orthorhombic CoPt2S4 (Imma, no. 74) by DFT (r2SCAN) => volume 16.6 Å3/atom
tetragonal B2AsP (I-42d, no. 122) by DFT (r2SCAN) => valence-band separation E_v1 − E_v2 0.00 eV
orthorhombic SrCu6Al6 (Immm, no. 71) by DFT (r2SCAN) => partial DOS of Sr 4d states at E_F per eV and Sr atom 0.57, partial DOS of Cu 3d states at E_F per eV and Cu atom 0.097, partial DOS of Al 3p states at E_F per eV and Al atom 0.28
monoclinic Au8Sn2Bi (C2/m, no. 12) by DFT (r2SCAN) => (ρλ)_max (worst transport axis) 19.6 ×10⁻¹⁶ Ω m²
monoclinic Na2Tl3InBr6 (C2/m, no. 12) by r²SCAN+rVV10 => volume 32.2 Å3/atom
hexagonal BaAgP (P6_3/mmc, no. 194) by r²SCAN+rVV10 => elastic modulus c11 126 GPa, elastic modulus c12 38.1 GPa, elastic modulus c13 32.3 GPa, elastic modulus c33 83.6 GPa, elastic modulus c44 34.3 GPa
triclinic Sr13Mn8O30 (P-1, no. 2) by r²SCAN+U => hole effective mass at 9° from [111] 9.2 m_e, hole effective mass at 14° from [11−1] 18 m_e, hole effective mass at 24° from [1−10] 45 m_e
cubic K3SeF (Pm-3m, no. 221) by r²SCAN+rVV10 => valence-band separation E_v1 − E_v2 0.00 eV